DFT results

Al6In2As7P in No. 156 | HSE06 (remark: doubtful: it includes the strain energy of another functional's geometry) | energy of formation: -0.55 eV per atom